Simulation summary

hexagonal La2Ni3Ga6 [#189] was studied in r²SCAN, where its main component Vzz of the EFG tensor at La equals -4.71 ×10²¹ V/m², its asymmetry parameter η of the La EFG tensor equals 0.00, its La quadrupolar coupling constant CQ (absolute value) equals 23.4 MHz, its highest La NQR frequency equals 5.02 MHz, its main component Vzz of the EFG tensor at Ni equals -1.48 ×10²¹ V/m² and its asymmetry parameter η of the Ni EFG tensor equals 0.07. Within r²SCAN+rVV10, tetragonal K3OBr [#127] is found to have a main component Vzz of the EFG tensor at O of 0.065 ×10²¹ V/m², an asymmetry parameter η of the O EFG tensor of 0.00, an O quadrupolar coupling constant CQ (absolute value) of 0.040 MHz, a highest O NQR frequency of 0.012 MHz, a main component Vzz of the EFG tensor at Br of 0.44 ×10²¹ V/m² and an asymmetry parameter η of the Br EFG tensor of 0.67. Within r²SCAN+rVV10, triclinic TaSe2Br2 [#2] is found to have a main component Vzz of the EFG tensor at Ta of 17.4 ×10²¹ V/m², an asymmetry parameter η of the Ta EFG tensor of 0.49, a Ta quadrupolar coupling constant CQ (absolute value) of 1331 MHz and a highest Ta NQR frequency of 278 MHz. Within r²SCAN+rVV10, monoclinic C11H15NO2 [#4] is found to have a main component Vzz of the EFG tensor at N of -10.5 ×10²¹ V/m², an asymmetry parameter η of the N EFG tensor of 0.08, a N quadrupolar coupling constant CQ (absolute value) of 5.20 MHz and a highest N NQR frequency of 4.00 MHz. triclinic Sr8MgMn6O20 [#1] was studied in r²SCAN+U, where its main component Vzz of the EFG tensor at Mg equals -2.44 ×10²¹ V/m², its asymmetry parameter η of the Mg EFG tensor equals 0.88, its Mg quadrupolar coupling constant CQ (absolute value) equals 11.7 MHz and its highest Mg NQR frequency equals 3.17 MHz. MgZn2-type W2Ni3Si was studied in r²SCAN, where its main component Vzz of the EFG tensor at W equals -17.6 ×10²¹ V/m², its asymmetry parameter η of the W EFG tensor equals 0.00, its main component Vzz of the EFG tensor at Ni equals 1.54 ×10²¹ V/m², its asymmetry parameter η of the Ni EFG tensor equals 0.84, its Ni quadrupolar coupling constant CQ (absolute value) equals 6.02 MHz and its highest Ni NQR frequency equals 3.34 MHz. CaRh3GaSi [P-6m2] was studied in r²SCAN, where its main component Vzz of the EFG tensor at Ca equals 1.54 ×10²¹ V/m², its asymmetry parameter η of the Ca EFG tensor equals 0.00, its Ca quadrupolar coupling constant CQ (absolute value) equals 1.52 MHz, its highest Ca NQR frequency equals 0.326 MHz, its main component Vzz of the EFG tensor at Rh equals 8.48 ×10²¹ V/m² and its asymmetry parameter η of the Rh EFG tensor equals 0.34. Within r²SCAN, orthorhombic ZrFe6Ge6 [#71] is found to have a main component Vzz of the EFG tensor at Zr of -3.99 ×10²¹ V/m², an asymmetry parameter η of the Zr EFG tensor of 0.18, a Zr quadrupolar coupling constant CQ (absolute value) of 17.0 MHz and a highest Zr NQR frequency of 5.06 MHz. Within r²SCAN+rVV10, La6BiAs5 [C2/m] is found to have a main component Vzz of the EFG tensor at Bi of 0.88 ×10²¹ V/m², an asymmetry parameter η of the Bi EFG tensor of 0.42, a Bi quadrupolar coupling constant CQ (absolute value) of 9.00 MHz and a highest Bi NQR frequency of 1.48 MHz. rhombohedral Y4Ga3 [#148] was studied in r²SCAN, where its main component Vzz of the EFG tensor at Ga equals 4.34 ×10²¹ V/m², its asymmetry parameter η of the Ga EFG tensor equals 0.58, its Ga quadrupolar coupling constant CQ (absolute value) equals 17.9 MHz and its highest Ga NQR frequency equals 9.46 MHz. Y2RuIrGa [Imm2] was studied in r²SCAN, where its main component Vzz of the EFG tensor at Ga equals 13.1 ×10²¹ V/m², its asymmetry parameter η of the Ga EFG tensor equals 0.56, its Ga quadrupolar coupling constant CQ (absolute value) equals 54.1 MHz and its highest Ga NQR frequency equals 28.5 MHz. trigonal Na2SnTeO6 [#163] was studied in r²SCAN, where its main component Vzz of the EFG tensor at Na equals 0.50 ×10²¹ V/m², its asymmetry parameter η of the Na EFG tensor equals 0.00, its Na quadrupolar coupling constant CQ (absolute value) equals 1.26 MHz, its highest Na NQR frequency equals 0.629 MHz, its main component Vzz of the EFG tensor at Sn equals 4.85 ×10²¹ V/m² and its asymmetry parameter η of the Sn EFG tensor equals 0.00. Within r²SCAN+U, orthorhombic SrMg2NiF8 [#65] is found to have a main component Vzz of the EFG tensor at Sr of 6.50 ×10²¹ V/m², an asymmetry parameter η of the Sr EFG tensor of 0.23, a Sr quadrupolar coupling constant CQ (absolute value) of 47.9 MHz, a highest Sr NQR frequency of 7.95 MHz, a main component Vzz of the EFG tensor at Mg of 1.38 ×10²¹ V/m² and an asymmetry parameter η of the Mg EFG tensor of 0.83. Within r²SCAN, monoclinic Y2ScZr3N6 [#12] is found to have a main component Vzz of the EFG tensor at Y of -1.35 ×10²¹ V/m², an asymmetry parameter η of the Y EFG tensor of 0.01, a main component Vzz of the EFG tensor at Sc of -0.48 ×10²¹ V/m², an asymmetry parameter η of the Sc EFG tensor of 0.34, a Sc quadrupolar coupling constant CQ (absolute value) of 2.53 MHz and a highest Sc NQR frequency of 0.536 MHz. Within r²SCAN, primitive tetragonal HoRh4B4 is found to have a main component Vzz of the EFG tensor at Rh of -3.02 ×10²¹ V/m², an asymmetry parameter η of the Rh EFG tensor of 0.51, a main component Vzz of the EFG tensor at B of -0.42 ×10²¹ V/m², an asymmetry parameter η of the B EFG tensor of 0.46, a B quadrupolar coupling constant CQ (absolute value) of 0.416 MHz and a highest B NQR frequency of 0.215 MHz. Within r²SCAN+rVV10, orthorhombic C4H4BaO6 (barium tartrate) [#19] is found to have a main component Vzz of the EFG tensor at Ba of -7.95 ×10²¹ V/m², an asymmetry parameter η of the Ba EFG tensor of 0.34, a Ba quadrupolar coupling constant CQ (absolute value) of 45.3 MHz and a highest Ba NQR frequency of 23.1 MHz. orthorhombic ScFeZn [#74] was studied in r²SCAN, where its main component Vzz of the EFG tensor at Sc equals -1.90 ×10²¹ V/m², its asymmetry parameter η of the Sc EFG tensor equals 0.33, its Sc quadrupolar coupling constant CQ (absolute value) equals 10.1 MHz, its highest Sc NQR frequency equals 2.14 MHz, its main component Vzz of the EFG tensor at Fe equals -5.21 ×10²¹ V/m² and its asymmetry parameter η of the Fe EFG tensor equals 0.23. Within r²SCAN, tetragonal VSiAs [#129] is found to have a main component Vzz of the EFG tensor at As of 2.06 ×10²¹ V/m², an asymmetry parameter η of the As EFG tensor of 0.00, an As quadrupolar coupling constant CQ (absolute value) of 15.5 MHz and a highest As NQR frequency of 7.75 MHz. Within r²SCAN+rVV10, rhombohedral Y8GeP3Te3 [#166] is found to have a main component Vzz of the EFG tensor at Ge of 1.34 ×10²¹ V/m², an asymmetry parameter η of the Ge EFG tensor of 0.00, a Ge quadrupolar coupling constant CQ (absolute value) of 6.33 MHz, a highest Ge NQR frequency of 1.05 MHz, a main component Vzz of the EFG tensor at P of 0.69 ×10²¹ V/m² and an asymmetry parameter η of the P EFG tensor of 0.55. orthorhombic Mg2In3Sn3 [#47] was studied in r²SCAN, where its main component Vzz of the EFG tensor at Mg equals 0.57 ×10²¹ V/m², its asymmetry parameter η of the Mg EFG tensor equals 0.08, its Mg quadrupolar coupling constant CQ (absolute value) equals 2.74 MHz and its highest Mg NQR frequency equals 0.821 MHz. tetragonal CrNi12Ge3 [#123] was studied in r²SCAN, where its main component Vzz of the EFG tensor at Cr equals 1.84 ×10²¹ V/m², its asymmetry parameter η of the Cr EFG tensor equals 0.00, its Cr quadrupolar coupling constant CQ (absolute value) equals 6.67 MHz and its highest Cr NQR frequency equals 3.33 MHz. cubic Cs4(O2)6Cl [#204] was studied in r²SCAN, where its main component Vzz of the EFG tensor at Cs equals 4.33 ×10²¹ V/m², its asymmetry parameter η of the Cs EFG tensor equals 0.00, its Cs quadrupolar coupling constant CQ (absolute value) equals 0.359 MHz, its highest Cs NQR frequency equals 0.077 MHz, its main component Vzz of the EFG tensor at Cl equals 0.00 ×10²¹ V/m² and its main component Vzz of the EFG tensor at O equals 18.3 ×10²¹ V/m². NiRh4Ir2Pt2 [C2/m] was studied in r²SCAN, where its main component Vzz of the EFG tensor at Ni equals -0.86 ×10²¹ V/m², its asymmetry parameter η of the Ni EFG tensor equals 0.23, its Ni quadrupolar coupling constant CQ (absolute value) equals 3.36 MHz and its highest Ni NQR frequency equals 1.69 MHz. RbMn(CO3)2 [P-1] was studied in r²SCAN+U, where its main component Vzz of the EFG tensor at Rb equals -8.28 ×10²¹ V/m², its asymmetry parameter η of the Rb EFG tensor equals 0.19, its Rb quadrupolar coupling constant CQ (absolute value) equals 26.7 MHz, its highest Rb NQR frequency equals 13.4 MHz, its main component Vzz of the EFG tensor at Mn equals -3.37 ×10²¹ V/m² and its asymmetry parameter η of the Mn EFG tensor equals 0.15. trigonal PtAs [#164] was studied in r²SCAN, where its main component Vzz of the EFG tensor at As equals 9.84 ×10²¹ V/m², its asymmetry parameter η of the As EFG tensor equals 0.00, its As quadrupolar coupling constant CQ (absolute value) equals 74.0 MHz and its highest As NQR frequency equals 37.0 MHz. Within r²SCAN, Y5Co2Si [I4/mcm] is found to have a main component Vzz of the EFG tensor at Co of 1.44 ×10²¹ V/m², an asymmetry parameter η of the Co EFG tensor of 0.42, a Co quadrupolar coupling constant CQ (absolute value) of 14.6 MHz, a highest Co NQR frequency of 3.08 MHz, a main component Vzz of the EFG tensor at Si of 0.85 ×10²¹ V/m² and an asymmetry parameter η of the Si EFG tensor of 0.09. monoclinic AgAl2O2(AsO4) [#15] was studied in r²SCAN, where its main component Vzz of the EFG tensor at Ag equals 7.10 ×10²¹ V/m², its asymmetry parameter η of the Ag EFG tensor equals 0.97, its main component Vzz of the EFG tensor at Al equals -1.91 ×10²¹ V/m², its asymmetry parameter η of the Al EFG tensor equals 0.46, its Al quadrupolar coupling constant CQ (absolute value) equals 6.76 MHz and its highest Al NQR frequency equals 1.95 MHz. Within r²SCAN+rVV10, tetragonal LaSb (lanthanum monoantimonide) [#123] is found to have a main component Vzz of the EFG tensor at La of 8.82 ×10²¹ V/m², an asymmetry parameter η of the La EFG tensor of 0.00, a La quadrupolar coupling constant CQ (absolute value) of 43.9 MHz, a highest La NQR frequency of 9.42 MHz, a main component Vzz of the EFG tensor at Sb of 26.9 ×10²¹ V/m² and an asymmetry parameter η of the Sb EFG tensor of 0.00. orthorhombic MnCuSb2 [#38] was studied in r²SCAN, where its main component Vzz of the EFG tensor at Mn equals 1.11 ×10²¹ V/m², its asymmetry parameter η of the Mn EFG tensor equals 0.36, its Mn quadrupolar coupling constant CQ (absolute value) equals 8.83 MHz, its highest Mn NQR frequency equals 2.58 MHz, its main component Vzz of the EFG tensor at Cu equals -1.07 ×10²¹ V/m² and its asymmetry parameter η of the Cu EFG tensor equals 0.72. monoclinic Na2SrCdF6 [#14] was studied in r²SCAN, where its main component Vzz of the EFG tensor at Na equals -1.04 ×10²¹ V/m², its asymmetry parameter η of the Na EFG tensor equals 0.40, its Na quadrupolar coupling constant CQ (absolute value) equals 2.61 MHz, its highest Na NQR frequency equals 1.34 MHz, its main component Vzz of the EFG tensor at Sr equals -7.75 ×10²¹ V/m² and its asymmetry parameter η of the Sr EFG tensor equals 0.89. Within r²SCAN, orthorhombic La2Ru2Ga [#64] is found to have a main component Vzz of the EFG tensor at La of -10.9 ×10²¹ V/m², an asymmetry parameter η of the La EFG tensor of 0.24, a La quadrupolar coupling constant CQ (absolute value) of 54.1 MHz, a highest La NQR frequency of 11.5 MHz, a main component Vzz of the EFG tensor at Ru of -15.2 ×10²¹ V/m² and an asymmetry parameter η of the Ru EFG tensor of 0.43. Within r²SCAN+rVV10, monoclinic RbBeTiSe3 [#11] is found to have a main component Vzz of the EFG tensor at Rb of -3.93 ×10²¹ V/m², an asymmetry parameter η of the Rb EFG tensor of 0.96, a Rb quadrupolar coupling constant CQ (absolute value) of 12.7 MHz, a highest Rb NQR frequency of 7.25 MHz, a main component Vzz of the EFG tensor at Be of -0.15 ×10²¹ V/m² and an asymmetry parameter η of the Be EFG tensor of 0.25.